DFT results

w-AlN:Lu with Lu at 33.3% of cation sites (0 GPa, Al₃₂Lu₁₆N₄₈ quasirandom supercell, single configuration) was studied in r2SCAN (remark: the same calculation in r2SCAN+rVV10 missed its lab check), where its ε∞ (E ⊥ c) equals 4.99 and its electronic contribution-only relative permittivity ε∞,33, 3 ∥ c equals 5.16.
Within LDA, w-AlN:La with La at 33.3% of cation sites ((0001) film, in-plane biaxial strain +1%, a single quasi-random Al₃₂La₁₆N₄₈ configuration) (remark: the same calculation in r2SCAN+rVV10 missed its lab check) is found to have an ε∞ (E ⊥ c) of 6.65 and an electronic contribution-only relative permittivity ε∞,33, 3 ∥ c of 6.57.
Within LDA, Zn-Ti co-doped wurtzite GaN with 8.33% Zn and 8.33% Ti on the cation sites ((0001) film, in-plane biaxial strain -2%, a single quasi-random Ga₄₀Zn₄Ti₄N₄₈ configuration) (remark: the same calculation in r2SCAN+rVV10 missed its lab check) is found to have an ε∞ (E ⊥ c) of 6.02 and an electronic contribution-only relative permittivity ε∞,33, 3 ∥ c of 6.52.
wurtzite AlN with Si on 6.25% of the cation sites and compensating vacancies on 2.08% of the cation sites ((0001) film at -3% biaxial strain, one quasi-random Al44Si3N48 cell) was studied in r2SCAN (remark: the same calculation in r2SCAN+rVV10 missed its lab check), where its ε∞ (E ⊥ c) equals 4.13 and its electronic contribution-only relative permittivity ε∞,33, 3 ∥ c equals 4.39.
w-Ga₀.₇₅Sc₀.₂₅N:Al with Al at 8.33% of cation sites (0 GPa, Ga₃₂Sc₁₂Al₄N₄₈ quasirandom supercell, single configuration) was studied in r2SCAN+rVV10 (remark: this method missed its lab check), where its ε∞ (E ⊥ c) equals 5.57 and its electronic contribution-only relative permittivity ε∞,33, 3 ∥ c equals 5.73.
Within LDA, wurtzite AlN with Y on 16.7% of the cation sites ((0001) film at +1% biaxial strain, one quasi-random Al40Y8N48 cell) (remark: the same calculation in r2SCAN+rVV10 missed its lab check) is found to have an ε∞ (E ⊥ c) of 5.08 and an electronic contribution-only relative permittivity ε∞,33, 3 ∥ c of 5.23.
Within r2SCAN, wurtzite Ga0.75Sc0.25N with B on 2.08% of the cation sites (stress-free, one quasi-random Ga35Sc12BN48 cell) (remark: the same calculation in r2SCAN+rVV10 missed its lab check) is found to have an ε∞ (E ⊥ c) of 5.68 and an electronic contribution-only relative permittivity ε∞,33, 3 ∥ c of 5.85.
Within r2SCAN, wurtzite Al0.75Sc0.25N with Hf on 18.8% of the cation sites and compensating vacancies on 6.25% of the cation sites (stress-free, one quasi-random Al24Sc12Hf9N48 cell) (remark: the same calculation in r2SCAN+rVV10 missed its lab check) is found to have an ε∞ (E ⊥ c) of 5.39 and an electronic contribution-only relative permittivity ε∞,33, 3 ∥ c of 5.87.
wurtzite AlN with B on 2.08% of the cation sites (stress-free, one quasi-random Al47BN48 cell) was studied in r2SCAN+rVV10 (remark: this method missed its lab check), where its ε∞ (E ⊥ c) equals 4.21 and its electronic contribution-only relative permittivity ε∞,33, 3 ∥ c equals 4.40.
Within r2SCAN+rVV10, Mg-V co-doped wurtzite AlN with 4.17% Mg and 2.08% V on the cation sites (0 GPa, Al₄₅Mg₂VN₄₈ quasirandom supercell, single configuration) (remark: this method missed its lab check) is found to have an ε∞ (E ⊥ c) of 4.38 and an electronic contribution-only relative permittivity ε∞,33, 3 ∥ c of 4.62.
w-GaN:Sb with Sb at 4.17% of cation sites (0 GPa, Ga₄₆Sb₂N₄₈ quasirandom supercell, single configuration) was studied in LDA (remark: the same calculation in r2SCAN+rVV10 missed its lab check), where its ε∞ (E ⊥ c) equals 6.12 and its electronic contribution-only relative permittivity ε∞,33, 3 ∥ c equals 6.34.
Mg-Ta co-doped wurtzite AlN with 16.7% Mg and 8.33% Ta on the cation sites ((0001) film, in-plane biaxial strain +3%, a single quasi-random Al₃₆Mg₈Ta₄N₄₈ configuration) was studied in LDA (remark: the same calculation in r2SCAN+rVV10 missed its lab check), where its ε∞ (E ⊥ c) equals 4.98 and its electronic contribution-only relative permittivity ε∞,33, 3 ∥ c equals 5.32.
Within PBEsol, wurtzite AlN carrying Ti on the cation sublattice at 4.17% site occupancy and C on the anion sublattice at 4.17% site occupancy (0 GPa, Al₄₆Ti₂C₂N₄₆ quasirandom supercell, single configuration) (remark: the same calculation in r2SCAN+rVV10 missed its lab check) is found to have an ε∞ (E ⊥ c) of 4.78 and an electronic contribution-only relative permittivity ε∞,33, 3 ∥ c of 5.18.
wurtzite Zn0.67Mg0.33O with Sn on 4.17% of the cation sites and compensating vacancies on 4.17% of the cation sites (stress-free, one quasi-random Zn28Mg16Sn2O48 cell) was studied in PBEsol (remark: the same calculation in r2SCAN+rVV10 missed its lab check), where its ε∞ (E ⊥ c) equals 4.09 and its electronic contribution-only relative permittivity ε∞,33, 3 ∥ c equals 4.21.
wurtzite AlN with Zn on 12.5% of the cation sites and Sn on 12.5% of the cation sites (stress-free, one quasi-random Al36Zn6Sn6N48 cell) was studied in r2SCAN+rVV10 (remark: this method missed its lab check), where its ε∞ (E ⊥ c) equals 4.78 and its electronic contribution-only relative permittivity ε∞,33, 3 ∥ c equals 5.04.
wz-GaN ((0001) film, biaxial in-plane strain of +1%) was studied in PBEsol (remark: the same calculation in r2SCAN+rVV10 missed its lab check), where its ε∞ (E ⊥ c) equals 5.95 and its electronic contribution-only relative permittivity ε∞,33, 3 ∥ c equals 6.05.
hexagonal wurtzite Al₀.₇₅Sc₀.₂₅N with 4.17% anion-site P doping (0 GPa, Al₃₆Sc₁₂P₂N₄₆ quasirandom supercell, single configuration) was studied in PBEsol (remark: the same calculation in r2SCAN+rVV10 missed its lab check), where its ε∞ (E ⊥ c) equals 5.49 and its electronic contribution-only relative permittivity ε∞,33, 3 ∥ c equals 5.82.
Within PBEsol, wurtzite AlN with Ca on 16.7% of the cation sites and Si on 16.7% of the cation sites (stress-free, one quasi-random Al32Ca8Si8N48 cell) (remark: the same calculation in r2SCAN+rVV10 missed its lab check) is found to have an ε∞ (E ⊥ c) of 4.90 and an electronic contribution-only relative permittivity ε∞,33, 3 ∥ c of 5.04.
Within HSE06, wurtzite AlN carrying Ca on the cation sublattice at 8.33% site occupancy and O on the anion sublattice at 8.33% site occupancy (0 GPa, Al₄₄Ca₄N₄₄O₄ quasirandom supercell, single configuration) (remark: the same calculation in r2SCAN+rVV10 missed its lab check) is found to have an ε∞ (E ⊥ c) of 4.11 and an electronic contribution-only relative permittivity ε∞,33, 3 ∥ c of 4.27.
Within PBEsol, wurtzite AlN with B on 16.7% of the cation sites ((0001) film at -1% biaxial strain, one quasi-random Al40B8N48 cell) (remark: the same calculation in r2SCAN+rVV10 missed its lab check) is found to have an ε∞ (E ⊥ c) of 4.66 and an electronic contribution-only relative permittivity ε∞,33, 3 ∥ c of 4.92.
Within r2SCAN, w-AlN:In with In at 16.7% of cation sites ((0001) film, in-plane biaxial strain +2%, a single quasi-random Al₄₀In₈N₄₈ configuration) (remark: the same calculation in r2SCAN+rVV10 missed its lab check) is found to have an ε∞ (E ⊥ c) of 4.65 and an electronic contribution-only relative permittivity ε∞,33, 3 ∥ c of 4.80.
Within HSE06, wurtzite AlN with Ca on 4.17% of the cation sites and Sn on 4.17% of the cation sites (stress-free, one quasi-random Al44Ca2Sn2N48 cell) (remark: the same calculation in r2SCAN+rVV10 missed its lab check) is found to have an ε∞ (E ⊥ c) of 4.27 and an electronic contribution-only relative permittivity ε∞,33, 3 ∥ c of 4.44.
Within LDA, Mg-Si co-doped wurtzite AlN with 16.7% Mg and 16.7% Si on the cation sites ((0001) film, in-plane biaxial strain -1%, a single quasi-random Al₃₂Mg₈Si₈N₄₈ configuration) (remark: the same calculation in r2SCAN+rVV10 missed its lab check) is found to have an ε∞ (E ⊥ c) of 4.49 and an electronic contribution-only relative permittivity ε∞,33, 3 ∥ c of 4.73.
w-ZnO:Ca with Ca at 8.33% of cation sites ((0001) film, in-plane biaxial strain -3%, a single quasi-random Zn₄₄Ca₄O₄₈ configuration) was studied in PBEsol (remark: the same calculation in r2SCAN+rVV10 missed its lab check), where its ε∞ (E ⊥ c) equals 4.85 and its electronic contribution-only relative permittivity ε∞,33, 3 ∥ c equals 5.05.